Simulation summary

(100) tetragonal Al3 Sn1 surface (#139), thickness t = 6.4 Å by DFT-PBE (remark: doubtful: it includes the strain energy of another functional's geometry) → E_surf 0.5 J/m2
(110) tetragonal Ba1 Li4 N2 surface (#141), thickness t = 6.8 Å by DFT-PBE → theoretical bandgap 0.0 eV
rhombohedral Al1 Fe1 La2 O6 (#148), neutral Fe antisite on the La site (Fe_La), calculated in a cell of 40 atoms by DFT-PBE (remark: not the ground state) → average outward displacement of the defect's nearest neighbors -0.397 Å, largest host-atom relaxation distance 0.408 Å
(001) rutile VO2 surface (#136), thickness t = 7.0 Å by WC → magnetic moment 0.2 μB per atom
monoclinic Nb1 O5 Ta1 (#6), neutral Ta vacancy (V_Ta), calculated in a cell of 28 atoms by vdW-DF-C09 (remark: doubtful: the moment doesn't fit the electron count, so bands are partly filled on this k-mesh) → net spin magnetisation per cell 4.556 Bohr magnetons, largest atomic spin magnetic moment 1.098 Bohr magnetons
tetragonal ordered Zn0.5Cd0.5Te (#115) by DFT (LDA) → atomic volume 30 Å³/atom
triclinic Cu2 S1 Se2 Sn1 Te1 Zn1 (#1) by DFT-PBEsol → mean Te–neighbor distance (4 nearest neighbors) 2.620 Å
hexagonal ordered Ta0.5Nb0.5SeTe (#187), Al substitutional on Nb (Al_Nb), on 1 of 4 sublattice sites by DFT-PBE (remark: doubtful: it includes the strain energy of another functional's geometry) → ΔE_sub 2.0 eV
Na2ReI6, sheet by DFT-PBE → ionisation energy 6.0 eV
tetragonal K1 Ni2 Se2 (#139), neutral Ni antisite on the Se site (Ni_Se), calculated in a cell of 25 atoms by DFT-PBEsol → average outward displacement of the defect's nearest neighbors -0.338 Å, largest host-atom relaxation distance 0.580 Å
orthorhombic As2 B1 Ga1 (#31) by PET-MAD-S 1.6 (machine-learned potential) → E_f -0.2 eV/atom
2H-AgGaO2, N substitutional on O (N_O), 25% N-doped by DFT-PBE → net spin magnetisation per cell 0.980 Bohr magnetons, largest atomic spin magnetic moment 0.512 Bohr magnetons
orthorhombic Nb1 O4 Ti1 (#22) by DFT-PBE → theoretical bandgap 0.0 eV
orthorhombic C1 N3 Ta2 W2 (#42) by MACE-MPA-0 (machine-learned potential) → atomic volume 10 Å³/atom
monoclinic ordered Hf0.6Zr0.4S2 (#12), sheet, 2 ML by rSCAN → electron affinity (EA) 5.4 eV
monoclinic ordered Hf2.5Zr0.5GaN (#8) by DFT-PBE → density of states within about 0.4 eV of the Fermi energy 0.500 states/eV per atom
Cu2TeS2Se2 (Fmm2), sheet, 1 layer by DFT (LDA) (remark: doubtful) → electron affinity (EA) 5.3 eV
NbMoS4 (P-3m1), neutral Nb vacancy, 36-atom cell, from the pure elements by PBE+D3(BJ) → ΔE_f 6.1 eV
(101) tetragonal Cu2 Ge1 Se4 surface (#121), thickness t = 4.8 Å by DFT (LDA) → vacuum work function 5.9 eV
(10-10) hexagonal Mo1 P1 Zr1 surface (#189), thickness t = 11.9 Å by DFT-PBEsol → mean distance to the closest neighbouring atom 2.548 Å, film thickness t from the outermost nuclear positions 10.46 Å, minimum nearest-neighbour distance 2.412 Å
VMoCo2Si2 (Pmn21) by DFT-PBEsol → density of states within about 0.4 eV of the Fermi energy 0.737 states/eV per atom
(100) tetragonal Al4 Ba1 surface (#139), thickness t = 6.9 Å by DFT-PBE → theoretical bandgap 0.0 eV
monoclinic ordered Hf0.5Zr0.5N (#12) by DFT-r2SCAN → a 10.65 Å, b-axis lattice constant 3.210 Å, unit-cell edge length c 5.599 Å, interaxial angle β in the conventional cell 100.2 °
trigonal ordered Mg0.5Zn0.5O (#156), neutral Zn vacancy (V_Zn) (site 3 of 3), calculated in a cell of 48 atoms by DFT-PBEsol (remark: doubtful: the moment doesn't fit the electron count, so bands are partly filled on this k-mesh) → net spin magnetisation per cell 1.848 Bohr magnetons, largest atomic spin magnetic moment 0.230 Bohr magnetons